Calculations on the reaction [C6H6N]* + HfCl4 → Cl* + [C6H6N]HfCl3 at a full inhibitor layer of aniline (bound by aniline + OH* → C6H6N* + H2O; 4.2 per nm²), less one molecule per cell, on amorphous HfO2 with 6.7×10¹⁴ OH/cm² (lateral cell area 1.19 nm², under 10 Pa of gas) with transition-state theory on r²SCAN+rVV10 (remark: not checked against measurements; from a constrained structure, not a true saddle; one patch of a glass that a learned potential made; the products lie above the transition state; with estimated vibrations) yield a log10 of net reaction events per site per second at 150 °C, disregarding competing reactions of 0.6, a log10 of net reaction events per site per second at 250 °C, disregarding competing reactions of 0.2 and a log10 of net reaction events per site per second at 350 °C, disregarding competing reactions of 0.0.

With transition-state theory on r²SCAN+rVV10, we obtain for the reaction [C6H5N]H* + Ta(NtBu)(NMe2)3 → [C6H5N]Ta(NtBu)(NMe2)2* + HNMe2 (Ta(NtBu)(NMe2)3 = (tert-butylimido)tris(dimethylamido)tantalum) at a full inhibitor layer of aniline (bound by aniline → C6H6N* + ½ H2; 2.7 per nm²) on bare (110) face of tungsten (lateral cell area 1.48 nm², under 10 Pa of gas) (remark: not checked against measurements; with estimated vibrations) a log10 of net reaction events per site per second at 150 °C, disregarding competing reactions of -10.5, a log10 of net reaction events per site per second at 250 °C, disregarding competing reactions of -9.8 and a log10 of net reaction events per site per second at 350 °C, disregarding competing reactions of -9.3.

With optB88-vdW//r²SCAN+rVV10, we obtain for the reaction Ru(EtCp)2 → C14H17Ru* + H* (by C-H scission, with the H going to the surface's O; Ru(EtCp)2 = bis(ethylcyclopentadienyl)ruthenium) on molybdenum (110) surface with an ordered (2×1) oxygen adlayer in three-fold hollows at half-monolayer coverage (lateral cell area: 1.12 nm²) (remark: r2SCAN+rVV10 missed its lab check on barriers; crowded by its periodic images) an activation energy from the adsorbed state of 0.61 eV and an apparent barrier (transition state vs. separated reactants) of -0.56 eV.

Calculations on the reaction HfCp(NMe2)3 → C11H22HfN3* + H* (by C-H scission; HfCp(NMe2)3 = (cyclopentadienyl)tris(dimethylamido)hafnium) at a full inhibitor layer of 1-octanethiol (bound by OctSH → C8H17S* + ½ H2; 5.7 per nm²), less one molecule per cell, on bare (0001) face of ruthenium (lateral cell area: 1.57 nm²) with r²SCAN+rVV10 (remark: not checked against measurements; from a constrained structure, not a true saddle; the inhibitors move aside, over an unknown barrier; the reference layer relaxed to a lower form) yield an apparent barrier (transition state vs. separated reactants) of 3.07 eV, an activation energy from the adsorbed state of 3.67 eV and a transition-state energy difference between the inhibited and uninhibited surfaces (inhibited − uninhibited, each at its best site) of 6.12 eV.

With rev-vdW-DF2//r²SCAN+rVV10, we obtain for dicobalt hexacarbonyl tert-butylacetylene adsorbed on bare TiN(100) (1.16 nm² cell) (remark: not checked against measurements; the adsorbed molecule has a nearly broken bond) an adsorption energy of the intact molecule, negative when bound of -2.14 eV.

With optB88-vdW//r²SCAN+rVV10, we obtain for the reaction MoOCl4 → MoOCl3* + Cl* (opening one of the surface's Si-O bonds) on a-SiO2 with 4.1 F/nm² (lateral cell area: 1.45 nm²) (remark: not checked against measurements; one patch of a glass that a learned potential made; the slab has a lower form) a final-state energy with products adsorbed, relative to reactants at infinite separation of -0.56 eV.

Calculations on tricarbonyl(trimethylenemethane)ruthenium adsorbed on a full inhibitor layer of butyltrihydroxysilane (bound by Si(nBu)(OH)3 → SiC4H11O3* + ½ H2; 5.4 per nm²), less one molecule per cell, on bare (111) face of copper (lateral cell area: 1.48 nm²) with transition-state theory on optB88-vdW//r²SCAN+rVV10 (remark: not checked against measurements; the reference layer relaxed to a lower form; with estimated vibrations) yield a log10 of the rate coefficient for molecular desorption in s⁻¹ at 150 °C of 12.5.

Calculations on the initial uptake of tris(acetylacetonato)ruthenium with no inhibitor on disordered RuO2 layer on Ru(0001), with 3.8 OH per nm² (a model of ruthenium's native oxide) versus amorphous Si3N4 with 4.3 NH2 and 4.3 NH per nm² (precursor partial pressure 10 Pa) with transition-state theory on optB88-vdW//r²SCAN+rVV10 (no better than guessing on published processes) (remark: r2SCAN+rVV10 missed its lab check on sticking probabilities; first steps on ideal surfaces, not a film's selectivity; one patch of a glass that a learned potential made; the limits are for a further step that takes 1 s or no time; the slab has a lower form; this approach missed its lab check on selectivity; uptake on oxidised Ru may be too low) yield a lower limit of log10(uptake rate on oxidized Ru / uptake rate on Si3N4) at 150 °C of 9.2 and an upper bound of the log10 uptake-rate ratio of oxidised Ru to Si3N4 at 150 °C of 10.5.

Calculations on the reaction [C2H5O]* + Mo(NtBu)2(NMe2)2 → NMe2* + [C2H5O]Mo(NtBu)2(NMe2) (Mo(NtBu)2(NMe2)2 = bis(tert-butylimido)bis(dimethylamido)molybdenum) at a full inhibitor layer of ethanol (bound by EtOH + OH* → C2H5O* + H2O; 5.4 per nm²), less one molecule per cell, on amorphous Al2O3 with 7.2×10¹⁴ OH/cm² (lateral cell area 1.11 nm², under 10 Pa of gas) with transition-state theory on optB88-vdW//r²SCAN+rVV10 (remark: not checked against measurements; crowded by its periodic images; from a constrained structure, not a true saddle; one patch of a glass that a learned potential made; the constraint may raise the top; the slab has a lower form; with estimated vibrations) yield a log10(k/s⁻¹) from the adsorbed state at 250 °C of -7.8.